Calculated properties

[DFT (r2SCAN)] rhombohedral Sn4SbTe2 in R-3m, #166: total magnetic moment per atom = 0.00 μ_B/atom